formula; symmetry; system; functional; remark; result
β-cristobalite SiO₂; I4̄2d; biaxially strained by +1.5% in the (110) plane; non-SCC DFTB (tight binding); -; "E_strain 2.006 meV/atom; mean in-plane stress (negative in compression) 1.493 GPa"
La2PdZnAs2O2; P-4m2; +0.8% biaxial strain in the (110) plane; MACE-MPA-0 (machine-learned potential); -; "E_strain 0.987 meV/atom; mean in-plane stress (negative in compression) 1.062 GPa"
Rb₃KCl₄F₄; Amm2; +5.4% shear, axes [001] and [100]; MACE-MPA-0 (machine-learned potential); -; "E_strain 0.336 meV/atom; shearing stress (τ) 0.088 GPa"
SrBaO₄; Cmmm; (100)-plane biaxial strain: +1%, cell clamped out of plane; PBEsol+D3; -; "E_strain 1.936 meV/atom; mean in-plane stress (negative in compression) 1.987 GPa"
CaC2N2Se2; C2/c; +3.6% uniaxial strain along [010]; r2SCAN+D3(BJ); -; "E_strain 2.791 meV/atom; σ (uniaxial, tension positive) 1.336 GPa"
Mg6TiO8; Fm-3m; +1.5% uniaxial strain along [001], other dimensions held; r2SCAN+rVV10; -; "E_strain 1.533 meV/atom; σ (uniaxial, tension positive) 3.798 GPa"
NbInO₄; Pnc2; biaxially strained by +1.2% in the (001) plane; r2SCAN+D3(BJ); -; "E_strain 3.242 meV/atom; mean in-plane stress (negative in compression) 3.586 GPa"
Mo₂STe₃; P3̄m1; biaxially strained by -2% in the (0001) plane; r2SCAN+rVV10; -; "E_strain 11.01 meV/atom; mean in-plane stress (negative in compression) -3.860 GPa"
rhombohedral Bi₂Se₃; R3̄m; [112̄0] axis strained by +2.4%, remaining dimensions unchanged; rVV10; -; "E_strain 4.208 meV/atom; σ (uniaxial, tension positive) 1.834 GPa"
wolframite-type MgWO4; P2/c; +2% biaxial strain in the (001) plane, other dimensions held; DFT-r2SCAN; -; "E_strain 8.432 meV/atom; mean in-plane stress (negative in compression) 5.822 GPa"
PtS; P4₂/mmc; uniaxial strain ∥ [100]: +1%; rVV10; -; "E_strain 0.856 meV/atom; σ (uniaxial, tension positive) 1.426 GPa"
Ta2Si3C4Ge; I-4m2; -3% biaxial strain in the (110) plane; DFT-r2SCAN; doubtful; E_strain 19.07 meV/atom
damiaoite (In₂Pt); -; biaxially strained by +1.2% in the (111) plane; PET-OMAD-S (machine-learned potential); -; "E_strain 2.371 meV/atom; mean in-plane stress (negative in compression) 1.460 GPa"
Ag₂Ba₂SeTeF₂; P4mm; biaxially strained by +1.5% in the (100) plane; r2SCAN+D3(BJ)-ATM; -; "E_strain 2.987 meV/atom; mean in-plane stress (negative in compression) 1.335 GPa"
Sn2Ge3S2Te3; Cm; -0.5% uniaxial strain along [100]; DFT-PBEsol; -; "E_strain 0.089 meV/atom; σ (uniaxial, tension positive) -0.225 GPa"
Cd₃PbSe₃Te; Pmm2; biaxially strained by +1.5% in the (010) plane; DFT-r2SCAN; -; "E_strain 2.231 meV/atom; mean in-plane stress (negative in compression) 0.737 GPa"
Nb₅TaAs₂P₄; Imm2; biaxially strained by -3% in the (001) plane; DFT-PBEsol; -; "E_strain 34.42 meV/atom; mean in-plane stress (negative in compression) -11.23 GPa"
YSc2GaN4; Cmmm; -2.4% biaxial strain in the (001) plane, other dimensions held; PET-OMat-S (machine-learned potential); -; "E_strain 18.87 meV/atom; mean in-plane stress (negative in compression) -11.10 GPa"
BiCd₂Ag₃O₆; C2/m; biaxially strained by -3% in the (010) plane; MACE-MPA-0 (machine-learned potential); -; "E_strain 15.37 meV/atom; mean in-plane stress (negative in compression) -4.950 GPa"
YClBr₂; C2/m; biaxially strained by +0.75% in the (001) plane; PET-MAD-S 1.6+D3(BJ) (machine-learned potential); -; "E_strain 0.422 meV/atom; mean in-plane stress (negative in compression) 0.262 GPa"
Si3C; P-4m2; -0.8% biaxial strain in the (001) plane; Tersoff (force field); doubtful: it relaxed to a cell whose proportions differ from the given one's by over 8%; "E_strain 0.959 meV/atom; mean in-plane stress (negative in compression) -1.366 GPa"
AlInS₃; R3c; uniaxial strain ∥ [0001]: -4.5%; PET-OMat-S (machine-learned potential); -; "E_strain 12.72 meV/atom; σ (uniaxial, tension positive) -4.503 GPa"
AlBNP; Pmm2; [001] axis strained by +2.4%, remaining dimensions unchanged; PET-MAD-S 1.6 (machine-learned potential); doubtful: it relaxed to a cell whose proportions differ from the given one's by over 8%; "E_strain 6.392 meV/atom; σ (uniaxial, tension positive) 7.270 GPa"
InAlP2; I-42d; +3% biaxial strain in the (001) plane; DFT (LDA); -; "E_strain 13.21 meV/atom; mean in-plane stress (negative in compression) 3.080 GPa"